Calculated properties

compound  symmetry  system  theory  remark  result
bare TiN(100) slab  -  reaction Ru(EtCp)2 → C14H17Ru* + H* (by C-H scission, on the surface's metal atoms; Ru(EtCp)2 = bis(ethylcyclopentadienyl)ruthenium) at a full inhibitor layer of acetic acid (bound by AcOH → C2H3O2* + ½ H2; 5.6 per nm²), less one molecule per cell,, 1.78 nm² cell  r2SCAN+rVV10  not checked against measurements; its electronic state is in doubt; other bonds change too  ΔE_r for forming the adsorbed products from the non-interacting reactants 0.37 eV
bare α-Al2O3(0001)  -  recoil ejection of O from the surface, kick 25° from the outward normal at a random open azimuth to the O atom, which has 3 O-Al bonds to the surface and lies 0.14 Å below the highest atom, 1.37 nm² cell at 0 K, one trajectory after a recoil of 14.09 eV  r2SCAN molecular dynamics  -  F_restoring on O at t = 44.97 fs 1.48 eV/Å; F_restoring on O at t = 55.71 fs 1.06 eV/Å; F_restoring on O at t = 69.5 fs 0.61 eV/Å; F_restoring on O at t = 86.57 fs 0.31 eV/Å
SiH2F adsorbed on Si-terminated NbSi2(10-12)  -  -  rev-vdW-DF2  this method missed its lab check  E_f [HF(g)/SiH₄(g)/H₂(g) reference] -1.99 eV
amorphous phase of InGaZnO₄ (270 K/ps quench)  -  H atom (of a hydroxyl; nearest O at 0.983 and 1.66 Å; its O has Zn at 1.86 Å (which has 3 O), Zn at 1.96 Å (5 O)) at interstitial H (charge +1; as a hydroxyl; nearest metals Zn at 2.3 Å, Zn at 2.4 Å, Ga at 2.5 Å, Ga at 2.8 Å and In at 3.2 Å)  HSE06 on r2SCAN geometries  such values missed their lab check, which had only other elements; a learned potential made the glass  quadrupolar coupling C_Q(²H) 0.233 MHz; quadrupole asymmetry parameter η 0.11
Al(111) with 0.9 Br/nm² on the terrace  -  etch step *AlBr + *Br → AlBr2(g) (the Al is an adatom, and takes Br from the terrace), 1.10 nm² cell  transition-state theory on r2SCAN+rVV10  not checked against measurements; the products lie above the transition state; the saddle may be that of another motion  log10(k/s⁻¹) for barrier crossing at 25 °C 11.7; log10(k/s⁻¹) for barrier crossing at 250 °C 12.0; log10(k/s⁻¹) for barrier crossing at 600 °C 12.2
AlN (wurtzite), Mg content 12.5% and Sn content 12.5% of cation sites  -  stress-free, one quasi-random Al36Mg6Sn6N48 cell, lowest unconstrained path found for polarization reversal in 48 formula units  r2SCAN+rVV10  -  volume per cation site (TS) 22.72 Å³; c/a ratio at the saddle point 1.610; calculated band gap E_g (at the transition state) 2.0 eV
vacancy-compensated Y-doped Pca2₁ Hf₀.₅Zr₀.₅O₂, Y on 12.5% of cation sites and vacancies on 3.12% of O sites  -  stress-free, one quasi-random Hf14Zr14Y4O62 cell, single domain, axis 1 the long one and 3 along the polarization as counted from fluorite  hybrid DFT (HSE06)  not checked against measurements  piezoelectric charge coefficient (d31) 1.5 pm/V; piezoelectric charge coefficient (d32) -2.9 pm/V; piezoelectric charge coefficient (d15) 3.3 pm/V; piezoelectric charge coefficient (d24) 8.8 pm/V
O interstitial in an electrode/dielectric/electrode stack of amorphous HfO₂ between TiN(001)  -  3.2 Å inside the electrode from interface 1, 8.6×10¹³ per cm²  DFT (r2SCAN)  one site in one model  length of the shortest bond formed by the O atom, with Ti 1.89 angstrom; Bader effective charge of the O atom (negative = electrons gained) -1.15 e
H_i in a-In-Zn-O (In:Zn = 1:2)  -  charge -1, with H bonded to Zn at 1.67 Å, In at 2.08 Å, and 2.52 Å from the nearest O  DFT (r2SCAN)  a learned potential made the glass; this method's wavenumbers just missed their lab check  highest harmonic wavenumber of H 1503 cm-1; Bader charge of the hydrogen atom -0.48 e
breaking of the Ge-O bond in a cluster model of GeO₂, GeCl₂(OH)-OGeH₃, on reaction with HF₂⁻ in the aqueous phase  -  3 further explicit waters, etchant at 1 mol/L, an alternative to the lowest path found, associative path  ωB97M-V/C-PCM//B3LYP-D4  this method missed its lab check  Δ‡G at 25 °C (greatest increase from the reactants or any preceding local minimum) 29.7 kJ/mol
otherwise hydrogen-terminated Si(110) surface  -  band of the bend of SiH bonded to three Si (2 modes per cell) at the reacting site after the step Si2H6(g) → Si2H5* + H* (at two bonded surface atoms (bare Si and bare Si)), 1.3 nm² cell  rev-vdW-DF2  not checked against measurements; the product may have lower forms  integrated IR absorption intensity per cell, polarised along the surface normal 1.6 km/mol
amorphous Ga-Zn-O with Ga:Zn = 2:1  -  Zn atom (bonded to 3 O; 3.70 Å from the defect) at an O vacancy (charge +2; the missing O was bonded to 1 Ga and 2 Zn; nearest metals Ga at 1.9 Å, Zn at 2.9 Å, Ga at 2.9 Å, Zn at 3.0 Å and Zn at 3.1 Å)  LAK on r2SCAN geometries  such values missed their lab check; a learned potential made the glass  zinc-67 quadrupolar coupling C_Q 59.1 MHz
α-cristobalite SiO2(101) with 2.4 OSiMe3 and 2.4 OH per nm²  -  surface C atom (bonded to 3 H and Si; 1.9 Å below the surface's top heavy atom; one of 2 alike)  r2SCAN+rVV10  one of several forms of this termination  length of the C–H bond 1.09 angstrom; length of the C–Si bond 1.86 angstrom
gaseous C2F5I⁺  -  doublet, cation of: pentafluoroiodoethane  ωB97X-D3(BJ)  -  length of the shortest C-F bond 1.302 angstrom; longest C-F bond 1.336 angstrom; distance between the C atoms 1.565 angstrom; d(C-I) 2.295 angstrom
an O vacancy near the interface of orthorhombic Hf0.5Zr0.5O2(100) on amorphous SiO2  -  4.4 Å into the amorphous SiO2 from interface 1, at a site bonded to 2 Si  DFT (r2SCAN)  one site in one model; not converged with the cell's size; the same calculation in HSE06 missed its lab check  spacing of the (q/q−1) and (q+1/q) charge transition levels, U_eff = ε(q/q−1) − ε(q+1/q), at q = +1 0.04 eV
the gas-phase dissociation YCl3(AsH3)⁺ → YCl2(AsH3)⁺ + Cl  -  -  ωB97M-V//ωB97X-D3(BJ)  not checked against measurements  dissociation energy (T = 0 K) 1.69 eV
electron-attachment-induced cleavage of vapor-phase GeH₃Cl into neutral GeH₂Cl and the atomic hydrogen anion  -  -  B2GP-PLYP-D3(BJ)//ωB97X-D3(BJ)  not checked against measurements  0 K thermochemical threshold energy 2.94 eV
one Pd atom on free-standing monolayer 1H-MoS2 with one S vacancy in the upper face  -  -  HSE06+rVV10 on r2SCAN+rVV10 geometries  the same calculation in r2SCAN+rVV10 missed its lab check  binding energy at the global-minimum site with respect to the free atom, positive if bound 4.15 eV; E_TS − E_free atom for penetration through the sheet 1.63 eV; energy of the lowest-energy site referenced to the adatom on the pristine sheet -2.00 eV; energy change from an adatom on the pristine sheet to the transition state for crossing the sheet 3.78 eV
single gas-phase pair of neutral Fe and Mo atoms  -  lowest electronic state found, relative to the separate atoms  scalar-relativistic CCSD(T)  not checked against measurements  pair potential V(r) at r = 0.7 Å 529.0 eV; pair potential V(r) at r = 0.8 Å 291.6 eV; pair potential V(r) at r = 0.9 Å 166.6 eV; pair potential V(r) at r = 1.2 Å 32.42 eV; pair potential V(r) at r = 1.8 Å 0.276 eV; pair potential V(r) at r = 2 Å -0.236 eV
dissociation of adsorbed CHCC into adsorbed CCC and H on the Ni/Si-terminated NiSi(111) surface  -  -  optB88-vdW//rev-vdW-DF2  the same calculation in rev-vdW-DF2 missed its lab check  activation energy (E_a) relative to the adsorbed reactant state 1.75 eV
an isolated pair of neutral Mg and Cs atoms  -  lowest electronic state found, relative to the separate atoms  scalar-relativistic ωB97M-V  not checked against measurements  pair potential V(r) at r = 1.8 Å 10.96 eV; pair potential V(r) at r = 2 Å 6.555 eV; pair potential V(r) at r = 2.2 Å 4.150 eV; pair potential V(r) at r = 2.4 Å 2.733 eV; pair potential V(r) at r = 2.6 Å 1.844 eV; pair potential V(r) at r = 2.8 Å 1.259 eV
Al(C2H5)2I adsorbed on Al-terminated Al3Ti(110)  -  -  rev-vdW-DF2  this method missed its lab check on binding energies; some starts fell apart, so it may be short-lived  ΔG of adsorption at 200 °C and a pressure of 10 Pa, harmonic adsorbate model 0.01 eV; ΔG of adsorption at 300 °C and a pressure of 10 Pa, harmonic adsorbate model 0.29 eV; ΔG of adsorption at 400 °C and a pressure of 10 Pa, harmonic adsorbate model 0.57 eV
rhodium metal  Fm3̄m  exchange of a solute Mn atom with a neighboring Rh vacancy, 2.69 Å jump with fractional vector 0, 0.5, 0.5  RPBE + a wind-force scattering model  the same calculation in r2SCAN missed its lab check; its sign is often wrong in transition metals  electromigration wind-force coefficient K, Z*_wind × ρ, with j parallel to the jump vector (negative = force in the direction of electron flow) 25 micro-ohm cm
Mo(110) with 8.0 F/nm² on the terrace  -  etch step *MoF4 + *F → MoF5(g) (the Mo is an adatom, and takes F from the terrace), 1.12 nm² cell  rev-vdW-DF2//r2SCAN+rVV10  not checked against measurements; a higher saddle may lie on the way; its electronic state is in doubt  E_act 0.57 eV
BSn₃Zr₅  P6₃/mcm  r2SCAN structure  hybrid DFT (HSE06)  -  G/A (ballistic) across (0001) 0.450 ×10¹⁵ S/m²; G/A (ballistic) across (101̄0) 0.175 ×10¹⁵ S/m²; G/A (ballistic) across (112̄0) 0.178 ×10¹⁵ S/m²; G/A (ballistic) across (101̄1) 0.387 ×10¹⁵ S/m²
dissociation step *CCHC(C)CO → *CCHCC + *CO on the (101̄1) facet of Ru  -  -  RPBE//rev-vdW-DF2  -  activation energy (E_a) relative to the adsorbed reactant state 0.52 eV
baddeleyite (zirconium dioxide)  -  interstitial nickel diffusion, path: the lowest for long-range travel within one plane, charge 0  DFT (PBEsol)  not checked against measurements  ΔP_min, lowest principal value of the transition-state elastic dipole tensor less the orientational average of the ground-state one (P > 0 for expansion) 0.2 eV; intermediate principal value of the saddle-point elastic dipole tensor relative to the orientation-averaged ground state (positive = expansive) 12.0 eV; largest eigenvalue of ΔP_ij = P_ij(saddle) − ⟨P_ij(ground state)⟩ averaged over orientations (positive for lattice expansion) 13.2 eV
Pca2₁ ZrO₂ with Ba on 3.12% and Nb on 6.25% of the cation sites  -  stress-free, one quasi-random Zr29Nb2BaO64 cell  hybrid DFT (HSE06)  -  mean strain-clamped static permittivity, electronic plus ionic 27.7; static dielectric constant for E ∥ a (long axis), clamped cell 22.8; ε_22(0), electronic plus ionic, at fixed strain 30.8; static k value along the polar c axis at fixed strain 29.5
gaseous Y(NH2)2  -  name: diamidoyttrium  ωB97M-V//ωB97X-D3(BJ)  -  E(cation, optimized) − E(cation, neutral geometry) -0.11 eV; energy change on structural relaxation of the anion after vertical electron attachment -0.02 eV
rutile TiO₂ with 1 Ti replaced by Mg and 1 oxygen vacancy in a supercell of 8 formula units  -  lowest arrangement found, (110) film at -2% biaxial strain, space group Cm  HSE06 on r2SCAN+rVV10 geometries  not checked against measurements; for one orientation of the dopants  calculated band gap E_g 3.9 eV
gas-phase dissociation WF5(NHMe) → WF4(NHMe) + F  -  -  r2SCAN-D4//ωB97X-D3(BJ)  not checked against measurements  bond dissociation energy (BDE) at 0 K 4.77 eV
amorphous Ga-Zn-O with Ga:Zn = 1:2  -  O atom (bonded to 1 Ga and 2 Zn; 3.21 Å from the defect) at an O vacancy (charge +2; the missing O was bonded to 1 Ga and 2 Zn; nearest metals Zn at 2.5 Å, Zn at 2.5 Å, Ga at 2.9 Å, Ga at 3.1 Å and Ga at 3.4 Å)  HSE06 on r2SCAN geometries  such values missed their lab check; a learned potential made the glass; includes a lasting rearrangement of the glass  ¹⁷O quadrupolar coupling constant C_Q -4.92 MHz